We ran HSE06 on r2SCAN geometries on interstitial arsenic atom at the Frank partial dislocation bounding an extrinsic stacking fault in Si (space group Fd-3m) (Burgers vector 1/3⟨111⟩, line along ⟨110⟩, fault plane (111), core structure: 5/7 ring, with every atom fourfold, one defect per 15.4 Å of line) (remark: not checked against measurements) and found that its thermodynamically stable defect charge state at the core, midgap Fermi level is 1 e, its thermodynamically stable defect charge state in bulk, midgap Fermi level is 0.00 e, its ε(+1/0) − E_VBM,bulk at the core is 0.71 eV, its bulk defect level (+3/0) above E_v is 0.36 eV and its bulk defect level (0/-1) above E_v is 0.81 eV.

We ran HSE06 on r2SCAN geometries on C on As's site at the Ga core of the Frank partial of vacancy type in GaAs (space group F-43m) (Burgers vector 1/3⟨111⟩, line along ⟨110⟩, fault plane (111), lowest core structure found, one defect per 16.0 Å of line) (remark: not checked against measurements) and found that its thermodynamically stable defect charge state at the core, midgap Fermi level is -1 e and its thermodynamically stable defect charge state in bulk, midgap Fermi level is -1 e.

We ran HSE06 on r2SCAN geometries on S substituting for C at the 90° C-core basal Shockley partial in SiC (space group P63mc) (4H polytype, Burgers vector 1/3⟨1-100⟩, line along ⟨11-20⟩, glide plane (0001), core structure: glide set, with the single-period reconstruction, one defect per 12.3 Å of line) (remark: not checked against measurements) and found that its thermodynamically stable defect charge state at the core, midgap Fermi level is 1 e, its thermodynamically stable defect charge state in bulk, midgap Fermi level is 2 e, its ε(+2/+1) − E_VBM,bulk at the core is 0.95 eV, its ε(+1/0) − E_VBM,bulk at the core is 1.86 eV, its bulk defect level (+2/+1) above E_v is 2.59 eV and its bulk defect level (+1/0) above E_v is 2.80 eV.

When interstitial helium atom at a 90° Shockley partial dislocation in C (space group Fd-3m) (Burgers vector 1/6⟨112⟩, line along ⟨110⟩, glide plane (111), core structure: glide set, with the double-period reconstruction, one defect per 10.1 Å of line) is calculated with HSE06 on r2SCAN geometries (remark: not checked against measurements), the thermodynamically stable defect charge state at the core, midgap Fermi level is 0.00 e and the thermodynamically stable defect charge state in bulk, midgap Fermi level is 0.00 e.